DFT results

At the PET-MAD-S 1.6 (machine-learned potential) level, AgCu5 (space group P-62m) shows a bulk modulus of 128 GPa. At the PET-OMat-S (machine-learned potential) level, tetragonal ZnMnGe (space group P4/nmm, no. 129) (remark: not the ground state; without LO-TO splitting) shows a highest-frequency Γ mode without LO–TO splitting of 267 cm^-1. At the PET-MAD-S 1.6 (machine-learned potential) level, cubic LiPbBr$_{3}$ (space group Pm$\bar{3}$m, no. 221) shows a VRH shear modulus G of 4.99 GPa, a polycrystalline Young's modulus (Hill) of 13.83 GPa, an elastic stiffness coefficient c$_{11}$ of 45.06 GPa, an elastic stiffness coefficient c$_{12}$ of 7.56 GPa, an elastic stiffness coefficient c$_{44}$ of 1.13 GPa and a Poisson's ratio (Hill) of 0.385. According to MACE-MPA-0 (machine-learned potential), CsGeSb (space group P63mc) has an elastic stiffness coefficient c$_{44}$ of 17.68 GPa, a Poisson's ratio (Hill) of 0.270, a longitudinal sound speed in the polycrystalline material of 3.379 km/s, a S-wave velocity of the polycrystalline material of 1.896 km/s and a Debye temperature from elastic constants of 190.5 K. At the HSE06 level, orthorhombic GeSiC (space group Ima2, no. 46) (at 3 GPa) shows a mean atomic volume of 13.1 Å³/atom. According to PBEsol, HfGaIr2 (space group Fm-3m) (remark: doubtful: the cell is unstable against strain in DFT) has an elastic stiffness coefficient c$_{11}$ of 76.80 GPa, an elastic stiffness coefficient c$_{12}$ of 311.1 GPa and an elastic stiffness coefficient c$_{44}$ of 72.20 GPa. At the PET-OMAD-S (machine-learned potential) level, SrIn (space group P63/mmc) shows a Debye temperature from elastic constants of 163.6 K. According to LDA, 6H-ZnS (space group P6$_{3}$mc, no. 186) has a hole effective mass m$_{h}$* harmonically averaged over directions of 0.390 m0. Experiment gives ZnS (phase not stated) a hole mass of 0.59 m_e.